Computed values

Within vdW-DF2, W(NtBu)2(NMe2)2 adsorbed on bare TiN(100) (coverage 0.56 per nm², intact) is found to have a shortest bond from adsorbate N to surface Ti of 2.23 Å.